Simulation summary

TiN [No. 225], ordered alloy with carbon at a site fraction x = 1/8 on the nitrogen sublattice, neutral Ti8N7C cell of symmetry Fm-3m, in tension along [100], other stresses relaxed / PBEsol (remark: not checked against measurements; earlier instabilities weren't tested; the pure host has one before its peak; too small to tell from the k-mesh's error) / relative change in theoretical tensile strength σth vs. the pure host -0.3 %
W [Im-3m], ordered alloy with Mo on 1 of 16 W sites, neutral W15Mo cell of symmetry Pm-3m, in tension along [100], other stresses relaxed / PBEsol (remark: not checked against measurements; earlier instabilities weren't tested; too small to tell from the k-mesh's error) / relative change in theoretical tensile strength σth vs. the pure host 0.0 %